r2SCAN+rVV10 run on parallel bilayer GaSe sliding from the AbbA BccB to the AbbA CaaC configuration, anion sites in capitals, lowest plane first, at a biaxial strain of -2% (remark: not checked against measurements) finished: 2D elastic constant C11 of one layer = 94.5 N/m, 2D elastic constant C12 of one layer = 26.3 N/m
optB86b-vdW run on a bilayer of α-In2Se3-type In2S3 (fourfold side down) on α-In2Se3-type In2S3 (fourfold side up) sliding from AcBbA BcCaB to AcBbA CaAbC stacking, at +2% biaxial strain, sites lettered from the bottom, anions in capitals (remark: not checked against measurements) finished: 2D elastic constant C11 of one layer = 68.0 N/m, 2D elastic constant C12 of one layer = 26.6 N/m